DFT results

When B2NP in Cm (under uniaxial strain of +0.75% in the [010] direction) is calculated with PBE+D3, the volume is 9.7 Å³ per atom.